r2SCAN+rVV10 run on K2O6BrCl [R3m], neutral Cl vacancy, 70-atom cell finished: net spin magnetisation per cell = 1 μ_B, largest single-site spin moment (m_max) = 0.298 μ_B
DFT (PBEsol) run on monoclinic SnGe₃Si₂N₈ [Pm], neutral point defect Va_{Ge} (site 2 of 3), 28-atom cell (remark: doubtful: the moment doesn't fit the electron count, so bands are partly filled on this k-mesh) finished: net spin magnetisation per cell = 3.5 μ_B, largest single-site spin moment (m_max) = 0.715 μ_B